rev-vdW-DF2 gives AlH2(N(CH3)3) adsorption on Al-terminated Ni2Al3(10-11) a shortest Al-Al bond length at the adsorbate/surface interface of 2.54 Å, a closest Al(ads)–Ni(surf) contact of 2.82 Å, a closest H(ads)–Al(surf) contact of 1.72 Å, an internal Al-N bond length of the adsorbate of 2.10 Å, an internal C-N bond length of the adsorbate of 1.49 Å and a r_max(Al–H), adsorbate-internal bonds of 1.83 Å. rev-vdW-DF2 gives Al(CH3)3 adsorbed on Al/Sc-terminated Al3Sc(111) precovered with 2.5 Me-amd per nm² (2.03 nm² cell, Me-amd: N,N'-dimethylacetamidinate) (remark: the layer rearranges into a higher form than its reference, and a lower one may exist) a shortest Al-Al bond length at the adsorbate/surface interface of 2.81 Å, a closest Al(ads)–Sc(surf) contact of 3.02 Å, a closest C(ads)–Sc(surf) contact of 2.63 Å and a r_max(Al–C), adsorbate-internal bonds of 2.04 Å.